At the PET-OMAD-S (machine-learned potential) level, AlAg4Ca5 (space group P4/mmm) shows a bulk elastic modulus of 40 GPa.
At the HSE06 level, Cs2KZrOF5 (space group I4mm) shows a bulk elastic modulus of 32 GPa.
At the PET-OMat-S (machine-learned potential) level, PbCuHf (space group P6_3/mmc) shows a bulk elastic modulus of 101 GPa.
At the PET-OMat-S (machine-learned potential) level, MnMo3Ga4 (space group P4/mmm) (remark: not the ground state) shows a bulk elastic modulus of 136 GPa.
According to PET-OMat-S (machine-learned potential), Sc2SSe2 (space group Immm) has a bulk elastic modulus of 54 GPa.
According to GGA-PBEsol, K2AgAuO2 (space group C2/m) has a bulk elastic modulus of 15 GPa.
According to PET-OMat-S (machine-learned potential), ordered Cd0.375Hg0.125Zn0.5S (space group R3m) has a bulk elastic modulus of 58 GPa.
According to GGA-PBEsol, Na2CsAs (space group Fm-3m) has a bulk elastic modulus of 21 GPa.
According to MACE-MPA-0 (machine-learned potential), Ag6CaGe2 (space group P4/mmm) (on the lattice of CaAg6Sn2) has a bulk elastic modulus of 35 GPa.
According to r²SCAN+D3(BJ), Te2I (space group C2/m) has a bulk elastic modulus of 18 GPa.
At the N12 level, SnCdAg2Se3Te (space group Cm) shows a bulk elastic modulus of 45 GPa.
At the PET-MAD-S 1.6 (machine-learned potential) level, NbBaP2 (space group R-3m) shows a bulk elastic modulus of 87 GPa.
According to r²SCAN, Ag7Nb (space group Fm-3m) (remark: doubtful: the cells may be in different spin or electronic states, so their differences needn't come from the stated change) has a bulk elastic modulus of 111 GPa.
At the r²SCAN level, LaPt4Ag (space group F-43m) shows a bulk elastic modulus of 170 GPa.
At the PET-MAD-S 1.6+D3(BJ) (machine-learned potential) level, AlTeF (space group P-1) shows a bulk elastic modulus of 22 GPa.
According to vdW-DF2, HfSeHBr (space group R3m) has a bulk elastic modulus of 36 GPa.
At the PET-OMat-S (machine-learned potential) level, SnCdSTe (space group R3m) shows a bulk elastic modulus of 40 GPa.
At the MACE-MPA-0 (machine-learned potential) level, Ti5Pb4 (space group I4/mmm) shows a bulk elastic modulus of 88 GPa.
At the r²SCAN+D3(BJ) level, YOI (space group R-3m) shows a bulk elastic modulus of 38 GPa.
At the PET-MAD-S 1.6+D3(BJ) (machine-learned potential) level, C12H4F4I2O2 (space group P-1) shows a bulk elastic modulus of 10 GPa.
At the HSE06 level, InHfMg2 (space group P4/mmm) shows a bulk elastic modulus of 72 GPa.
At the SevenNet-0 (machine-learned potential) level, Be4CsAs2P (space group C2/m) shows a bulk elastic modulus of 42 GPa.
At the rev-vdW-DF2 level, 1T-TaTe2 (space group P-3m1) shows a bulk elastic modulus of 37 GPa.
At the GFN1-xTB (tight binding) level, Ga5AlN6 (space group Pmm2) shows a bulk elastic modulus of 98 GPa.